Computed values

elementary step CH3CH(CH3)NCH2* → CH3CH(CH3)NCH* + H* at the Al/Ni-terminated (110) surface of NiAl; rev-vdW-DF2 (remark: this method missed its lab check); activation energy from the adsorbed reactant: 0.39 eV; transition-state level on the energy profile, with the gas-phase reactant as zero: -0.84 eV
an isolated pair of neutral Sc and Bi atoms, lowest electronic state found, relative to the separate atoms; scalar-relativistic MP2 (remark: not checked against measurements); interaction energy at a separation of 1 Å: 201.6 eV
α-cristobalite SiO2(101) surface with 4.9 single silanol groups/nm², reaction O-H* + SiH3(NSi2H6) → O-SiH2(NSi2H6)* + H2 (first ligand exchange), simulation cell of area 1.63 nm²; RPBE//r²SCAN+rVV10 (remark: r2SCAN+rVV10 missed its lab check on barriers); E(TS) − E(adsorbed reactants): 1.68 eV; TS energy relative to isolated reactants: 1.88 eV; reverse activation energy relative to the adsorbed products: 2.34 eV
cubic SrTiO3 (Pm-3m), interstitial Si (Si_i); DFT-HSE06; dNN(Si–O) at q = +4: 1.60 angstrom
bare W(100), one impact of a neutral 8 eV He atom, incident along the normal, on a line that passes 0.77 Å from W at the top and 1.23 Å from W 1.5 Å below the top, slab at 0 K, depths below the host's highest atom, negative above it; r²SCAN molecular dynamics (remark: one trajectory, not a mean); kinetic energy of the target slab 93.2 fs into the simulation: 0.08 eV
gaseous Ni(Me-amd)2, Me-amd: N,N'-dimethylacetamidinate; ωB97M-V//PBE0-D3(BJ); energy of the triplet relative to the singlet: 23.8 kJ/mol
rutile (100) TiO2/SnO2 SL, 2/1 cation-layer stacking, stress-free; DFT (LDA) (remark: not checked against measurements; the rutile cell can't hold a distortion that may lower it); relative energy vs. 0.667 rutile TiO2 + 0.333 rutile SnO2: 60.1 meV per formula unit
gas-phase dissociation In(dmp) → In + dmp, dmp: 3-dimethylaminopropyl; CCSD(T)//ωB97X-D3(BJ) (remark: not checked against measurements); BDE at 0 K: 2.53 eV
Si0.5Ge0.5(100)-(2×1), with one F on each dimer atom, etch step F2(g) → F (on a further Ge) + F (on the site's own Ge), with none of the surface's bonds parted (the first reaction of F2 near the Ge-Si dimer bond of (*Ge)2(*SiF)GeF), 1.22 nm² cell; RPBE//r²SCAN+rVV10 (remark: not checked against measurements; a structure isn't fully relaxed; its electronic state is in doubt; one random arrangement of the alloy); energy of reaction, separated reactants to product: -3.65 eV
the reaction O2* → 2 O* on Rh(111); optB88-vdW//rev-vdW-DF2 (remark: the same calculation in rev-vdW-DF2 missed its lab check); activation energy from the adsorbed reactant: 0.08 eV; transition-state level on the energy profile, with the gas-phase reactant as zero: -1.66 eV
first transition state in the aqueous cleavage of the Ge-N bond of Ge(OH)3-NHGe(OH)3 (a cluster model of the oxidised surface of a nitride of Ge) by water, 3 further explicit waters, in pure water, associative path; at this point: Ge-O forms; ωB97M-V/SMD//B3LYP-D4; Ge–N(leaving group) Wiberg bond index: 0.60; IAO partial charge of the central Ge: 1.74 e; IAO partial charge of the leaving nitrogen atom: -0.89 e; Ge-O Wiberg bond order (forming bond): 0.08
gas-phase reaction GaMe2Cl + NH3 → GaMeCl(NH2) + CH4; r²SCAN-D4//PBE0-D3(BJ) (remark: not checked against measurements); molar enthalpy of reaction, Δ_rH_m, at 298 K: -54.0 kJ mol⁻¹
fluorinated bixbyite In2O3(111), with 3.4 F per nm², top In atom (originally bonded to 3 O and 3 F) carrying 3 HCOO (the surface has 3 F fewer), 1.78 nm² cell; r²SCAN+rVV10 (remark: a state may be metastable); atomic charge of In from Bader analysis: 1.96 e; total Bader charge on the ligands: -2.12 e; displacement of the In atom away from the surface: -0.09 angstrom; shortest surface bond of the In atom: 2.09 angstrom; number of remaining In–surface bonds: 3
HfZrO4 (Pc), oxygen–hafnium divacancy (Vac_O–Vac_Hf), polar orthorhombic phase, Hf and Zr in alternate (001) planes, charge -3, spin 1/2, on the O site with 2 Hf and 1 Zr at a mean 2.11 Å, about C1 symmetry, nucleus: Zr with 6 O at 2.02 to 2.28 Å, with the most spin; DD-PBE0 on HSE06 geometries (remark: hardly checked against measurements for such a metal; the orbital term is left out, and may be large; the isotropic part lacks core polarization); Zr-91 spin-dipolar hyperfine constant A_dip (A∥ = A_iso + 2A_dip): -13.2 MHz
surface reaction CHCHO_ads → CHCO_ads + H_ads on single-crystal Cu(111); harmonic transition-state theory on RPBE//rev-vdW-DF2; decadic logarithm of the forward rate coefficient in s⁻¹ at 200 °C: 6.1; decadic logarithm of the forward rate coefficient in s⁻¹ at 300 °C: 7.5; decadic logarithm of the forward rate coefficient in s⁻¹ at 400 °C: 8.5; log10 of the reverse rate coefficient in s⁻¹ per surface site at 300 °C, for unit coverages of the reacting species: 6.0
O-precovered Ru(0001) (0.25 ML, hcp sites, 2×2), surface Ru atom (bonded to 9 Ru, and to Cl of the adsorbate; 1.2 Å below the adsorbate-free surface's top heavy atom; one of 2 alike) beside intact adsorbed MoCl5, adsorbed at a surface density of 0.99 × 10¹⁴ per cm²; r²SCAN+rVV10 (remark: at best metastable, as a reacted form is lower); minimum Ru–Ru bond length: 2.59 angstrom; d_max(Ru–Ru): 2.73 angstrom; distance from surface Ru to the bonded Cl atom of the adsorbate: 2.43 angstrom
a-InGaZnO4, In atom (bonded to 4 O and 1 H; to 5 O without the defect; 1.82 Å from the defect) at an O vacancy holding two H (charge 0; as two H on metals; the missing O was bonded to 2 In, 1 Ga and 1 Zn; nearest metals In at 2.1 Å, Zn at 2.2 Å, Ga at 2.3 Å, In at 2.6 Å and Zn at 3.0 Å); HSE06 on r²SCAN geometries (remark: such values missed their lab check, which had only other elements; a learned potential made the glass); ¹¹⁵In quadrupolar coupling constant C_Q: -181 MHz
an O vacancy near the interface of amorphous Al2O3 on amorphous InGaZnO4, 3.8 Å into the amorphous InGaZnO4 from interface 1, at a site bonded to 3 Ga, Fermi level at the VBM of amorphous InGaZnO4, against O2 molecules; DFT-HSE06 (remark: one site in one model; not checked against measurements); formation energy of the 0 charge state: 4.35 eV
Si in place of Al paired with C in place of N at the 180° domain wall on (10-10) in wurtzite AlN, the zigzag inversion boundary IDB*, charge 0, defect at (0.333, 0.667, 0) and (-0.333, 0.333, 0) of the non-polar parent's cell, one defect per 93 Å² of wall, wall moving held flat; r²SCAN+rVV10 (remark: not checked against measurements); ΔE_barrier for the DW to pass the defect, overall, easier direction: 3.414 eV; overall energy barrier for the domain wall to pass the defect, harder direction: 3.468 eV; barrier to domain-wall motion in the defect-free reference, same wall area: 3.109 eV
amorphous Al2O3, one N2 molecule, at one cell's bottleneck, in a ring of 5 Al and 5 O atoms, centred 1.66 Å from the nearest atom of the undisturbed glass, closest contact N to Al 2.02 Å; r²SCAN+rVV10 (remark: not checked against measurements; a learned potential made the glass; bonds of the glass change; for the intact gas, which may also react with the glass; the gas is partly an ion, which semilocal DFT favours; a lower path may be missing); bottleneck energy of the easiest permeation path through the glass, relative to the permeant in vacuum: 5.05 eV; energy barrier for diffusion along the easiest path through the glass (highest point minus lowest-energy site): 4.32 eV; zero-point energy correction to the permeation barrier: 0.09 eV
W(CO)5 adsorbed on Si-terminated tetragonal WSi2(112); rev-vdW-DF2; nearest surface Si distance from adsorbate W: 2.50 angstrom; nearest-neighbor distance from adsorbate W to surface W: 3.13 angstrom; nearest surface Si distance from adsorbate C: 1.86 angstrom; nearest surface W distance from adsorbate C: 2.38 angstrom; nearest surface Si distance from adsorbate O: 1.67 angstrom; maximum W–C bond distance in the adsorbate: 2.18 angstrom
4H-SiC, interstitial Co (Co_i), spin magnetic moments of 2 and 1 μB in charge states +1 and 0, respectively, metastable in charge state 0; DD-r²SCAN (remark: one charge is never the lowest (negative U); one vibration describes it poorly; from an extrapolated curve; such values missed their lab check); HR factor, q = 0, starting at the q = +1 geometry: 42
β-Si3N4, vacancy–Mg defect pair (Vac_N–Mg_Si), q = +1, point group Cs; PBEsol at r²SCAN's lattice; average Mg–N bond length over 3 bonds to the defect Mg: 1.928 angstrom
monoclinic ZrO2, substitutional Cr impurity at the Zr site (Cr_Zr), most stable configuration of each charge state; DFT-HSE06 (remark: the supercell may bias an open shell's anisotropy; not checked against measurements); P_min (q = 0), lowest principal value of the elastic dipole tensor Pij (P > 0 for expansion): -14.1 eV; intermediate eigenvalue of the elastic dipole tensor in charge state 0 (positive for lattice expansion): -6.7 eV; largest principal value of the elastic dipole tensor in charge state 0 (positive for lattice expansion): 0.1 eV
5-layer stack of GaS in AbbA BccB CaaC AbbA BccB stacking, stacking order: bottom → top, anions: uppercase; HSE06 on r²SCAN+rVV10 geometries (remark: not checked against measurements); CB edge position (M point) vs. top vacuum level: -3.745 eV; contribution of layer 1 from the bottom to the conduction band minimum: 9 %; contribution of layer 2 from the bottom to the conduction band minimum: 28 %; contribution of layer 3 from the bottom to the conduction band minimum: 34 %; contribution of layer 4 from the bottom to the conduction band minimum: 22 %; contribution of layer 5 from the bottom to the conduction band minimum: 7 %
amorphous mixed oxide of indium, gallium and zinc in the atomic proportions 4:2:3, O atom (bonded to 2 In and 2 Zn at 1.92 to 2.17 Å), defect-free quenched configuration #2; DFT-r2SCAN (remark: such values missed their lab check; a learned potential made the glass); nuclear quadrupole coupling constant C_Q of ¹⁷O: 0.74 MHz; ηQ: 0.60
Br⁻ production by DEA to gas-phase WBr3 with WBr2 as the neutral fragment; B2GP-PLYP-D3(BJ)//ωB97X-D3(BJ) (remark: not checked against measurements); 0 K thermochemical threshold energy: 0.69 eV
the reaction Mo(CH2CHCH2)Cp(CO)2* + O* → Mo(CH2CHCH)Cp(CO)2* + OH* on Mo(110); rev-vdW-DF2 (remark: this method missed its lab check); activation barrier with respect to the separately adsorbed reactants: 1.67 eV
gaseous TiH; r²SCAN-D4//PBE0-D3(BJ); broken-symmetry (BS) doublet energy referenced to the quartet: 56.8 kJ mol⁻¹
surface reaction SiH2CH3_ads → CH3_ads + SiH2_ads at the Ni/Si-terminated (111) surface of NiSi; RPBE//rev-vdW-DF2 (remark: not checked against measurements); reaction energy with each species adsorbed separately: -0.38 eV
Pb-site Bi dopant at a head-to-tail 90° domain wall on the (101) plane of tetragonal PbTiO3, one defect per 89 Å² of domain wall, in charge state +1, at reduced coordinates (0, 0, 0) of the nonpolar parent cell; r²SCAN on r²SCAN+rVV10 geometries (remark: not checked against measurements; the periodic cell distorts the wall's potential step; uncorrected for its images' field, which can attract the wall); defect–wall interaction energy, with attraction counted as positive: 0.077 eV; magnitude of ΔE between the domains on either side of the wall: 0.001 eV
bare monoclinic HfO2(-111), F atom (bonded to Hf of the surface) of reacted XeF2 (split into Xe (on Hf) and 2 × F (on Hf)), coverage 0.76 per nm²; r²SCAN ΔSCF on r²SCAN+rVV10 geometries (remark: its lab check passed, but had no case like this; other products may be lower); EB(F 1s) (adsorbate-free surface E_vac = 0, calibrated to one experimental line): 688.90 eV